Computed values

When the reaction Si-H* + HfCl4 → Si-HfCl3* + HCl (ligand exchange on a hydrogen-ended surface) on H-passivated Si(100)-(2×1), each dimer atom bonded to one H (1.18 nm² supercell) is calculated with RPBE//r²SCAN+rVV10 (remark: not checked against measurements), the ΔE_ads before reaction (negative if bound) is 0.52 eV, the E_rxn (separated products vs. separated reactants) is 1.80 eV, the reaction energy to the adsorbed product state, referenced to the separated reactants, before desorption is 2.02 eV and the ΔE_des of the gaseous product is -0.22 eV.
When the reaction O-H* + SiH3(NiPr2) → O-SiH3* + HNiPr2 (first ligand exchange) on amorphous SiO2 with 4.1 OH per nm² (1.45 nm² cell) is calculated with ωB97M-V//r²SCAN+rVV10 with a CCSD(T) cluster correction (remark: not checked against measurements; one patch of a glass that a learned potential made; the reference surface relaxed to a lower form), the ΔE_ads before reaction (negative if bound) is -1.09 eV, the E_rxn (separated products vs. separated reactants) is -0.72 eV, the reaction energy to the adsorbed product state, referenced to the separated reactants, before desorption is -1.27 eV and the ΔE_des of the gaseous product is 0.54 eV.
When the reaction SiH3CH3(g) → SiH2CH3* + H* (dissociative adsorption) at the two atoms of one dimer (bare Si and bare Si) on clean Si(001)-(2×1) with one subsurface C atom just below the reaction site (2.36 nm² supercell) is calculated with r²SCAN+rVV10 (remark: not checked against measurements), the ΔE_ads before reaction (negative if bound) is -0.57 eV and the reaction energy relative to the separated reactants is -2.45 eV.
When the reaction BH3(g) → BH2* + H* (dissociative adsorption) at the two atoms of one dimer (bare Ge and bare Ge) on clean Si(001)-(2×1) whose top two atomic layers are Ge (2.36 nm² supercell) is calculated with RPBE//r²SCAN+rVV10 (remark: not checked against measurements), the ΔE_ads before reaction (negative if bound) is -0.84 eV and the reaction energy relative to the separated reactants is -0.80 eV.